trigonal Cu8 Mg3 Sr1 (P3m1), Cd at the Mg position (CdMg) (next to 12 Cu and 4 Mg), 1/9 substitution; r2SCAN; a: 5.023 Å; unit cell dimension c: 8.414 Å; mean dopant–neighbour distance over the 16 closest atoms: 2.943 Å; relative change in mean atomic volume: 0.086 %
tetragonal As2 Sc1 Y2 (P4/mbm), neutral Sc vacancy (VSc), 30-atom supercell, elemental reference states; LDA (remark: doubtful: it includes the strain energy of another functional's geometry); defect formation energy: 2.22 eV
Sr5InGa5 (P-6m2), Ca substituting for Sr (5-fold site), 1 in 15; r²SCAN+D3(BJ)+SOC; ΔE_sub: -0.10 eV
orthorhombic As1 La1 S1(010) surface (Pnma), slab thickness = 9.8 Å; r²SCAN+D3(BJ)-ATM; E_vac − EF: 4.21 eV
Sc5GeS4 (I4/m); r²SCAN+D3(BJ)-ATM; N(E) within ~0.2 eV of EF: 0.428 states/eV per atom
tetragonal Al1 Ru5 Ti4 (P4/mmm); vdW-DF3-opt1; calculated band-gap energy: 0.00 eV
trigonal Ag1 Ga2 Pd2 Sc1(11-20) surface (P-3m1), slab thickness = 8.8 Å; HSE06; E_vac − EF: 4.37 eV
Hf3Zn2In (P4/mmm), (110) surface, 8.5 Å film; HSE06; E_vac − EF: 3.93 eV
In2GaP2As (Cm), Sb substituting for P (site 2 of 4), 1 in 12; HSE06; calculated largest Eg near the Fermi energy: 1.031 eV; calculated ε(lowest unoccupied) − ε(highest occupied): 1.031 eV
AgTlS2 (C2/m); r2SCAN; N(E) within ~0.4 eV of EF: 0.397 states/eV per atom
chalcopyrite MgSiP2 (I-42d), Pd substituting for Si, 1 in 16; LDA (remark: doubtful: the moment doesn't fit the electron count, so bands are partly filled on this k-mesh); total spin moment ms of the cell: 1.498 μ_B; maximum local spin moment: 0.318 μ_B
tetragonal Cr1 Cu2 S4 (I-42m), 2D slab, 1 monolayer; HSE06 (remark: doubtful: it includes the strain energy of another functional's geometry); formation energy from the elements: -0.26 eV per atom
B4 magnesium sulfide(11-20) surface, slab thickness = 18.1 Å; r2SCAN; EA: 2.63 eV
tetragonal As4 Ni3 Pd1 Sr2 (P-4m2); r2SCAN; N(E) within ~0.4 eV of EF: 0.573 states/eV per atom
trigonal Hf1 Pt1 S2 Se2 (P3m1), neutral S-on-Se antisite defect (SSe) (next to 3 Hf), 24 atoms/cell; HSE06+D3(BJ); calculated largest Eg near the Fermi energy: 0.980 eV; calculated ε(lowest unoccupied) − ε(highest occupied): 0.980 eV
tetragonal Ir1 Zr3(100) surface (I-42m), slab thickness = 13.3 Å; PBEsol; E_vac − EF: 3.46 eV
rhombohedral Al1 As1 Se1 Zn1 (R3m), Br at the Se position (BrSe), 1/7 substitution; TASK; calculated largest Eg near the Fermi energy: 2.848 eV; calculated ε(lowest unoccupied) − ε(highest occupied): 0.000 eV
In1 La1, (110) surface slab, thickness t ≈ 14 Å; HSE06; N(E) within ~0.2 eV of EF: 0.410 states/eV per atom
monoclinic Ba2 Sb4 Sn2 Sr1(010) surface (C2/m), slab thickness = 8.0 Å; PBEsol; E_vac − EF: 3.43 eV
orthorhombic Co10 Ni5 Pt1 (Immm); EAM (force field); GH: 66.13 GPa; polycrystalline Young's modulus (Hill): 176.9 GPa; largest normal-mode wavenumber at the simulation cell's Brillouin-zone center: 311.5 1/cm; ΔE_mix vs. Cmmm Co5Pt3 and Cmmm Co5Ni3: -7.556 meV atom⁻¹; ν_VRH: 0.338; polycrystalline P-wave velocity: 5.198 km/s
Hf4RhPd3 (Pm), Co substituting for Pd (site 2 of 3), 1 in 12; PBEsol; N(E) within ~0.4 eV of EF: 0.751 states/eV per atom
tetragonal Ga1 Mn1 Ni1 Pd1(100) surface (I-4m2), slab thickness = 3.8 Å; HSE06 (remark: doubtful: it includes the strain energy of another functional's geometry); γ_surf: 1.38 J/m2
tetragonal Ca1 Ga2 Ge1 Pd1(100) surface (I4mm), slab thickness = 4.1 Å; PBEsol (remark: doubtful); N(E) within ~0.2 eV of EF: 0.610 states/eV per atom
tetragonal Al1 Fe4 Hf5(101) surface (P4/mmm), slab thickness = 12.2 Å; HSE06; magnetic moment: 0.42 μ_B/atom
monoclinic Ca1 Hf1 P4 Y2 (P2/m), Sc at the Hf position (ScHf), 1/4 substitution; HSE06; ΔE_sub: 0.12 eV
tetragonal Al1 In1 Ir6 (P4/mmm), Co at the Ir position (CoIr) (next to 4 In and 8 Ir), 1/24 substitution; r²SCAN+rVV10; N(E) within ~0.4 eV of EF: 0.920 states/eV per atom; spin polarization P close to the Fermi level: -2.75 %; total spin moment ms of the cell: 1.973 μ_B; maximum local spin moment: 1.884 μ_B
orthorhombic Al1 Ga1 Se2 Zr6 (Amm2); optPBE-vdW; cell volume per atom: 21.7 Å^3/atom
orthorhombic Hf2 Ir1 O8 W1 (Cmmm), neutral O vacancy (VO) (next to 2 Hf and 1 Ir), 24-atom supercell, elemental reference states; PBEsol (remark: doubtful); defect formation energy: 4.45 eV
BaSrInGaO5 (Cm); MACE-MPA-0 (machine-learned potential); compression modulus: 95 GPa
monoclinic Al8 As12 Ga3 In1 (Cm); GFN1-xTB (tight binding); compression modulus: 65 GPa
orthorhombic Al2 B3 Ga1 In2 P8 (P222); MACE-MPA-0 (machine-learned potential); compression modulus: 84 GPa
orthorhombic copper selenophosphate (Pmn2_1), Sn at the P position (SnP), 1/4 substitution; PBEsol; ΔE_sub: -0.72 eV